DFT results

## NbV3O8 (#65), +6.75% shear strain between [001] and [100]
SCAN results
density of states within about 0.4 eV of the Fermi energy: 0.300 states/eV per atom
electron spin polarization in an energy window around EF: 99.88 %
max. atomic spin moment ms: 1.370 μ_B
strain energy: 12.30 meV/atom
shear stress σs: 6.737 GPa

## Hg2PCl (P3m1)
PBE+D3 results
remark: doubtful
Fermi-surface average of vF: 3.759 10⁵ m/s

## MgAs2O6 (#65)
GGA-PBEsol results
energy relative to the P42/mnm ordering: 36.42 meV/atom

## Ga2NAs (#156)
SevenNet-0 (machine-learned potential) results
mean atomic volume: 18.1 Å3/atom

## RuAs4 (#14), -2% biaxial strain in the (100) plane
GGA-PBE results
unit cell dimension a: 5.174 Å
cell length b: 4.990 Å
lattice parameter c: 7.419 Å
ρ_calc: 7.051 g/cm3
mean NN distance: 2.434 Å
shortest As nearest-neighbour distance: 2.424 Å

## Sn2BiTaO6 (#25)
r²SCAN results
remark: doubtful: it includes the strain energy of another functional's geometry
formation enthalpy: -1.77 eV atom⁻¹

## half-Heusler TiPtGe (#216), +1.6% biaxial strain in the (001) plane
GGA-PBEsol results
mean atomic volume: 17.5 Å3/atom

## LaScO3 (#156)
r²SCAN results
softest optical mode frequency at q = 0 (negative if unstable): 130.1 1/cm

## RhNi2 (#164)
GGA-PBEsol results
mean atomic volume: 11.7 Å3/atom

## NbMo (#65)
r²SCAN results
density of states within about 0.2 eV of the Fermi energy: 0.602 states/eV per atom
Fermi-surface average of vF: 7.721 10⁵ m/s

## In2Ge2O7 (#227)
GGA-PBEsol results
electron effective mass: 0.19 m_0

## Hf2GeSiO8 (I-4)
GGA-PBE results
mean atomic volume: 10.3 Å3/atom